LAK on r2SCAN geometries predicts that a Ga atom (bonded to 4 O; 3.38 Å from the defect) at an O vacancy holding two H (charge 0; as two H on metals; the missing O was bonded to 2 In and 2 Zn; nearest metals Zn at 2.1 Å, In at 2.2 Å, Zn at 2.6 Å, In at 3.2 Å and Ga at 3.4 Å) in a-InGaZnO4 (low density, 5.24 g/cc) (remark: such values missed their lab check; a learned potential made the glass; includes a lasting rearrangement of the glass) has a ⁷¹Ga quadrupole coupling constant (C_Q) of 15.5 MHz.
DFT (r2SCAN) predicts that a Ga atom (bonded to 5 O at 1.87 to 2.01 Å) (the higher in coupling of 2 such) in a-Ga2O3 (quenched structure 2, no defects) (remark: such values missed their lab check; a learned potential made the glass) has a ⁷¹Ga quadrupole coupling constant (C_Q) of 22.7 MHz and an EFG asymmetry parameter η of 0.61.
HSE06 on r2SCAN geometries gives a Ga atom (bonded to 5 O; 2.39 Å from the defect) at an O vacancy holding one H (charge -1; as H on metal; the missing O was bonded to 3 Ga; nearest metals Ga at 1.8 Å, Ga at 2.2 Å, Ga at 2.4 Å, Ga at 2.8 Å and Zn at 3.2 Å) in amorphous 1:4:1 indium-gallium-zinc oxide (remark: such values missed their lab check; a learned potential made the glass; it may ionize in a larger cell; metals trap two of the electrons, and in HSE06 such forms are almost never as stable as charge +1) a ⁷¹Ga quadrupole coupling constant (C_Q) of 20.3 MHz.